r2SCAN run on SnPd₇P₂Te₂ [I4/mmm] finished: density of states within about 0.4 eV of the Fermi level = 0.377 states/eV per atom
optB86b-vdW run on ZnMg₂SSe₂ [Cmc2₁], Te at the Se position, 1 in 16 finished: calculated widest gap near the Fermi level = 2.336 eV, calculated gap between filled and empty levels = 2.336 eV
HSE06 run on PtCo₂Ni [P3m1] finished: calculated band gap = 0.0 eV
MS0 run on BiCd₂AcO₆ [R3], N at the O position (site 1 of 2), 1 in 18 finished: calculated widest gap near the Fermi level = 1.626 eV, calculated gap between filled and empty levels = 0.919 eV
PET-MAD-S 1.6 (machine-learned potential) run on GaAl₃InP₃As₂ [Cm] finished: longitudinal speed of sound in a polycrystal = 5.751 km/s, transverse speed of sound in a polycrystal = 3.275 km/s, elastic Debye temperature = 384.4 K
r2SCAN run on InAl₂Co₃Ir₃Hf₃ [Imm2] finished: magnetic moment = 0.3 μB per atom
rev-vdW-DF2 run on Al₃ZrHfSc [Imm2] finished: density of states within about 0.4 eV of the Fermi level = 0.756 states/eV per atom
PBEsol run on GaAl₅N₂P₃As [Cm] finished: volume = 17 Å³ per atom
PBEsol run on AuLaSrSTe₂ [Cmcm], (010) face, 14.4 Å film finished: electron affinity = 3.0 eV
PBEsol run on Sn₄PbTe₅ [C2/m], Ag at the Sn position (site 2 of 2), 1 in 12 finished: lattice constant a = 7.637 Å, lattice constant b = 4.429 Å, lattice constant c = 18.44 Å, mean distance from the doped site to its 6 nearest neighbours = 3.005 Å, change in volume per atom = -2.139 %
LDA run on thortveitite-type scandium pyrogermanate (remark: doubtful: it includes the strain energy of another functional's geometry) finished: formation energy = -2.9 eV per atom
LDA run on rock-salt neptunium antimonide, Bi at the Sb position, 1 in 16 (remark: doubtful: it includes the strain energy of another functional's geometry) finished: substitution energy = 0.6 eV
HSE06 run on Ti5FeN6 [C2/m], (010) surface, 13.4 Å film (remark: not the ground state) finished: magnetic moment = 0.3 μB per atom
PBEsol run on InSc₄Y₂N₇ [C2/m], neutral missing Sc atom (site 1 of 2), 42-atom cell (remark: doubtful: the moment doesn't fit the electron count, so bands are partly filled on this k-mesh) finished: calculated widest gap near the Fermi level = 0.871 eV, calculated gap between filled and empty levels = 0.000 eV
r2SCAN run on LaSrO₄ [Cm], (010) face, 8.1 Å film finished: density of states within about 0.2 eV of the Fermi level = 1.134 states/eV per atom
HSE06 run on Ni₇CoGe₄ [Pm] finished: density of states within about 0.4 eV of the Fermi level = 0.263 states/eV per atom